{"compound": "C replacing O, with added H, close to the interface of the a-SiO2/a-InGaZnO4 heterostructure, model no. 2", "system": "depth in a-InGaZnO4 = 6.6 Å, relative to interface 1", "method": "HSE06", "remark": "one site in one model; one charge is only metastable; the glass itself may hold the carrier; the passivant doesn't stay bonded at the defect; a nearby site is lower; a lower state of another sort isn't counted; includes a wider rearrangement of the stack; an unsure charge correction; its depth differs with its charge; this method missed its lab check", "transition level above valence band of amorphous InGaZnO4 (+7/+5) [eV]": 3.23}
{"compound": "N on O's site with added H near the interface of amorphous Al2O3 on amorphous InGaZnO4", "system": "2.7 Å into the amorphous InGaZnO4 from interface 2", "method": "HSE06", "remark": "one site in one model; a metastable level; the glass itself may hold the carrier; the passivant doesn't stay bonded at the defect; a nearby site is lower; a lower state of another sort isn't counted; includes a wider rearrangement of the stack; an unsure charge correction; this method missed its lab check", "transition level above valence band of amorphous InGaZnO4 (+6/+5) [eV]": 1.72, "transition level above valence band of amorphous InGaZnO4 (+5/+4) [eV]": 1.64}